{"compound": "Co(SiH3)(CO) → Co(SiH3) + CO (gas phase)", "method": "PBE0-D3(BJ)//ωB97X-D3(BJ)", "remark": "not checked against measurements", "bond dissociation energy at 0 K [eV]": 1.43}
{"compound": "monoclinic (P21/c) HfO2 with Sr on 3.12% of the cation sites and compensating vacancies on 1.56% of the O sites", "system": "clamped to the polar phase's (111) plane at +2% biaxial strain, in its own lowest orientation, one quasi-random Hf31SrO63 cell", "method": "r²SCAN+rVV10", "remark": "not checked against measurements", "mean static permittivity (at fixed strain)": 18.4, "static permittivity normal to the film (at fixed strain, with its long axis at about 55° to the film's normal, its twofold axis at about 55° to the film's normal and the normal within its obtuse angle)": 19.5, "mean optical permittivity": 4.66, "lowest principal static permittivity (at fixed strain)": 15.6, "middle principal static permittivity (at fixed strain)": 19.5, "highest principal static permittivity (at fixed strain)": 20.0}
{"compound": "MoSi2 (molybdenum disilicide)", "space_group": "No. 139", "system": "C11b structure, [001] tension at a constant hydrostatic pressure of 4 GPa, other stress components relaxed, stress and strain relative to the hydrostatic state", "method": "r2SCAN", "remark": "past the first instability in r2SCAN", "stiffness of the softest long-wavelength acoustic wave (at 12.5% tensile strain) [GPa]": 79.3, "stiffness of the softest long-wavelength acoustic wave (at 15% tensile strain) [GPa]": 52.7}
{"compound": "dissociative electron attachment to gas-phase WHCl3 yielding WHCl2⁻ + Cl", "method": "B2GP-PLYP-D3(BJ)//ωB97X-D3(BJ)", "remark": "not checked against measurements", "thermochemical threshold energy at 0 K [eV]": 2.65}
{"compound": "β-Si3N4(0001) with 6.0 OH/nm² and 6.0 NH/nm²", "system": "HfCl4 adsorbed on a full inhibitor layer of (dimethylamino)trimethylsilane (bound by SiMe3(NMe2) + H* → SiC3H9* + C2H7N; 2.0 per nm²), less one molecule per cell,, 1.50 nm² surface unit cell, gas-phase pressure of 10 Pa", "method": "transition-state theory on rev-vdW-DF2//r²SCAN+rVV10", "remark": "not checked against measurements; the slab has a lower form; with estimated vibrations", "log10 of the equilibrium fractional coverage by the intact molecule, ignoring reactions (250 °C)": 0.0}
{"compound": "CoSi", "space_group": "P213", "system": "(110) surface, outer planes as cut: Si/CoSi/Co/Co at depths of 0.0/0.6/1.2/1.5 Å", "method": "rev-vdW-DF2", "remark": "not checked against measurements", "surface energy [J/m2]": 2.2}
{"compound": "Os2Al3", "space_group": "I4/mmm", "system": "Os vacancy", "method": "RPBE + dilute-defect thermodynamics with r²SCAN vibrations", "remark": "the same calculation in r2SCAN missed its lab check on diffusion in compounds; uses lower magnetic states in which it wasn't relaxed", "log10 of the equilibrium concentration per lattice site at 400 °C (stoichiometric crystal)": -12.3, "log10 of the equilibrium concentration per lattice site at 400 °C (0.2 at.% excess Al)": -7.6, "log10 of the equilibrium concentration per lattice site at 400 °C (0.2 at.% excess Os)": -16.9}
{"compound": "an O vacancy near the interface of amorphous Al2O3 on amorphous InGaZn4O7", "system": "2.6 Å into the amorphous InGaZn4O7 from interface 2, at a site bonded to 3 In", "method": "HSE06", "remark": "one site in one model; a metastable level; the glass itself may hold the carrier; not converged with the cell's size; a lower structure may be missing; this method missed its lab check; includes rebonding", "vertical level above valence band of amorphous InGaZn4O7 (charge +1 to +2) [eV]": 1.57, "relaxation energy after the vertical transition (charge +1 to +2) [eV]": 0.83, "mass-weighted displacement ΔQ between the charge states (+2/+1) [amu^½ Å]": 4.8}
{"compound": "amorphous indium gallium zinc oxide with an atomic ratio of In:Ga:Zn = 1:3:2", "system": "O atom (bonded to 1 In and 2 Ga; to 2 In and 2 Ga without the defect; 2.60 Å from the defect) at an O vacancy holding one H (charge +1; as H on metal; the missing O was bonded to 2 In, 1 Ga and 1 Zn; nearest metals In at 2.1 Å, In at 2.2 Å, Ga at 2.2 Å, Zn at 2.6 Å and Zn at 3.6 Å)", "method": "r2SCAN", "remark": "not checked against measurements; a learned potential made the glass; without the cell's charged background, about 0.2 eV higher per unit of positive charge; with the core hole its sign may differ", "initial-state O 1s binding-energy shift (relative to its element's mean in the defect-free film) [eV]": 0.24, "initial-state O 1s binding-energy shift (relative to the same atom without the defect) [eV]": 0.10}
{"compound": "atomic N adlayer on Mo(111)", "system": "lateral cell area: 1.2 nm²", "method": "r²SCAN+rVV10//rev-vdW-DF2", "remark": "the surface itself rearranges", "mean formation energy per adsorbate (20.8 per nm², against N2(g)) [eV]": -0.78}
{"compound": "CH3C(CH3)C(CH3)CH3 adsorbate on Ru/Si-terminated RuSi(110) in the CsCl structure", "method": "RPBE//rev-vdW-DF2", "remark": "the same calculation in rev-vdW-DF2 missed its lab check", "adsorption energy (negative if bound) [eV]": 0.79, "formation energy (against CH4(g) and H2(g)) [eV]": 6.02}
{"compound": "amorphous indium gallium zinc oxide with an atomic ratio of In:Ga:Zn = 2:1:1", "system": "O atom (bonded to 2 In and 1 Ga at 1.81 to 2.22 Å), quenched, defect-free, sample ID 4", "method": "r²SCAN with semicore states", "remark": "such values missed their lab check; a learned potential made the glass", "quadrupole coupling C_Q of ¹⁷O [MHz]": 4.80}
{"compound": "a free-standing (001) film of 6 cation layers cut from β (C2/m) Ga2O3", "system": "indexed on a 12.2 × 3.0 × 5.8 Å cell, 2×1 cell, with 2 HCl taken up on each face per 37 Å² cell", "method": "r²SCAN+rVV10", "remark": "not checked against measurements; sensitive to the arrangement of H; the k-mesh can miss a band edge", "ionisation energy (mean of both faces) [eV]": 6.73, "electron affinity (mean of both faces) [eV]": 4.86, "computed band gap (counting any surface states) [eV]": 1.9}
{"compound": "isolated neutral H–Ge atom pair", "system": "pair energy minus the sum of the isolated-atom energies, lowest state found", "method": "scalar-relativistic PBE0", "remark": "not checked against measurements", "interaction energy (1.2 Å apart) [eV]": -0.912, "interaction energy (1.3 Å apart) [eV]": -1.940}
{"compound": "the reaction Ir(cod)* → Ir(cyclo[CCH2CH2CHCHCH2CH2CH])* + H* on Ir(211)", "system": "cod: 1,5-cyclooctadiene", "method": "optB88-vdW//rev-vdW-DF2", "remark": "the same calculation in rev-vdW-DF2 missed its lab check", "activation barrier from the adsorbed reactant [eV]": 0.28}
{"compound": "third intermediate in the aqueous cleavage of the Si-N bond of Si(OH)2-NH in the ring Si(OH)2NH(SiH2NH)3 (a cluster model of silicon nitride) by F⁻", "system": "3 further explicit waters, etchant at 1 mol/L, associative path; at this point: adduct", "method": "B3LYP-D4/C-PCM", "Si-N distance (bond to the leaving group) [Å]": 2.023, "Si-F distance (new bond) [Å]": 1.737, "angle between the new bond and the bond to the leaving group [degrees]": 176}
{"compound": "Ge (germanium)", "system": "substitutional gold atom, net magnetization 0 μB (q = -1), 1 μB (q = -2)", "method": "r2SCAN", "remark": "the spin is unsure; one charge would lose its carrier to a band; such values missed their lab check", "emission width at 0 K (hole capture at charge -2) [eV]": 0.05}
{"compound": "Al substituting for Ga at the 180° domain wall on (21-30) in wurtzite GaN", "system": "IDB* with kinks 2.5 u.c. apart, migration step = shift of the existing kinks, q = 0, A_wall = 87 Å² per defect", "method": "r²SCAN on r²SCAN+rVV10 geometries", "remark": "not checked against measurements", "barrier for the wall to step through the defect (easier direction) [eV]": 1.271, "barrier for the wall to step through the defect (harder direction) [eV]": 1.272, "highest overall climb for the wall to pass the defect (easier direction) [eV]": 1.271, "highest overall climb for the wall to pass the defect (harder direction) [eV]": 1.272, "barrier for the same area of wall without the defect [eV]": 1.135}
{"compound": "hexagonal SiC (4H, P6₃mc) containing 7.6×10²⁰ Al atoms/cm³ in place of 1.56% of the Si atoms", "system": "periodic array of neutral dopants, site beside 4 C (hexagonal), at the undoped r2SCAN lattice, site symmetry 3m", "method": "r2SCAN", "remark": "not checked against measurements; another form is close in energy, and other methods may prefer it", "change from spin-orbit coupling in the Fermi level's depth in the band (undoped host with as many holes in rigid bands) [eV]": 0.004}
{"compound": "reaction Ti(CH3CH(CH3)O)2(NH2)* → Ti(CH3CH(CH3)O)(NH2)* + CH3CH(CH3)O* on N/Ti-terminated TiN(100)", "method": "r²SCAN+rVV10//rev-vdW-DF2", "remark": "this method puts whole depositions too far uphill", "reaction energy (each species adsorbed separately) [eV]": 0.91}
{"compound": "gaseous Mo(OH)4⁻", "system": "quartet, anion of: tetrahydroxomolybdenum", "method": "PBE0-D3(BJ)//ωB97X-D3(BJ)", "remark": "a ground state's spin is unsure", "electronic energy of the doublet relative to the quartet [eV]": 0.24}
{"compound": "CuZrSiAs", "space_group": "No. 129", "system": "crystal structure from r2SCAN", "method": "LAK + Boltzmann transport with a constant mean free path", "remark": "not checked against measurements", "transverse orbital magnetoresistance Δρ/ρ (averaged over three axes, with field times mean free path at 100 T nm) [%]": 2.5, "transverse orbital magnetoresistance Δρ/ρ (averaged over three axes, with field times mean free path at 1000 T nm) [%]": 99, "longitudinal orbital magnetoresistance Δρ/ρ (averaged over three axes, with field times mean free path at 100 T nm) [%]": 1.4, "longitudinal orbital magnetoresistance Δρ/ρ (averaged over three axes, with field times mean free path at 1000 T nm) [%]": 46}
{"compound": "monoclinic hafnium oxide", "system": "tungsten atom occupying a hafnium lattice site", "method": "r²SCAN with HSE06 band edges", "remark": "a further charge may be stable", "highest stable charge [e]": 2, "lowest stable charge [e]": -2}
{"compound": "4H-silicon carbide", "space_group": "No. 186", "system": "interstitial carbon, 4H polytype, charge 0, spin 1, about Cs symmetry, nucleus: Si with 4 C at 1.85 to 1.89 Å, 5.33 Å from the atom with the most spin, mean of 4 alike", "method": "DD-PBE0 on HSE06 geometries", "remark": "the isotropic part lacks core polarization", "isotropic ²⁹Si hyperfine coupling a [MHz]": -14.9, "axial ²⁹Si hyperfine coupling b (A∥ = a + 2b) [MHz]": -0.93}
{"compound": "CoCp(CO)2 adsorbed on Ru(0001), with a full layer of H in fcc hollows", "system": "adsorbed without dissociation, 0.99/nm²", "method": "rev-vdW-DF2", "remark": "not checked against measurements", "adsorption energy (negative if bound) [eV]": -0.53}
{"compound": "RhCp adsorbed on Rh(111)", "method": "rev-vdW-DF2", "shortest bond from adsorbate Rh to surface Rh [Å]": 2.52, "Rh-C bond length within the adsorbate [Å]": 2.21, "C-C bond length within the adsorbate [Å]": 1.43}
{"compound": "Al3Sc (scandium trialuminide)", "space_group": "No. 221", "system": "freestanding (111) thin film (t = 0.71 nm), 3-layer slab", "method": "r2SCAN", "density of states at the Fermi level [states/(eV atom)]": 0.456}
{"compound": "gas-phase dissociative ionization e⁻ + Te(SMe)2 → Te(SMe) + SMe⁺ + 2 e⁻", "method": "ωB97M-V//ωB97X-D3(BJ)", "remark": "not checked against measurements", "thermochemical threshold energy at 0 K [eV]": 11.29}
{"compound": "Cl-for-O substitution in amorphous In-Ga oxide with 3 In to every 1 Ga", "method": "HSE06 (relaxed in HSE06)", "remark": "a learned potential made the glass; not checked against measurements; some sites trap no further electrons; some of its traps are shallow in r2SCAN, and may ionise in a larger cell", "standard deviation over sites of the transition level (+1/-1) [eV]": 0.41}
{"compound": "the aqueous conversion of [RuO(HO2)(O2)(OH)(H2O)] (trigonal bipyramidal, triplet, ligand bound by 2 O, protonated at O) to [RuO(HO2)2(OH)2] (trigonal bipyramidal, singlet, ligand bound by 2 O, protonated at O ×2)", "system": "balanced by liquid water; ligand, in any protonation state: peroxide", "method": "ωB97M-V/SMD//B3LYP-D4 with no outer waters", "remark": "not checked against measurements; a ligand is largely a radical, so the oxidation state is only formal", "standard Gibbs energy change at 25 °C [kJ/mol]": 30.4}
{"compound": "gaseous Rh(CO)2(NO)", "system": "name: dicarbonyl(nitrosyl)rhodium", "method": "ωB97M-V//ωB97X-D3(BJ)", "remark": "not checked against measurements", "vertical ionization energy [eV]": 8.60, "vertical electron affinity [eV]": 1.56, "adiabatic electron affinity [eV]": 1.85, "anion vertical detachment energy [eV]": 2.16}
{"compound": "a-GaZnO (Ga:Zn = 1:5)", "system": "O atom (neighbours Zn at 1.91 Å (which has 4 O), Zn at 1.95 Å (4 O), Zn at 2.00 Å (4 O), Ga at 2.08 Å (5 O)), quenched, defect-free, sample ID 1", "method": "r2SCAN", "remark": "not checked against measurements; a learned potential made the glass", "initial-state O 1s binding-energy shift (relative to its element's mean in the defect-free film) [eV]": -0.22}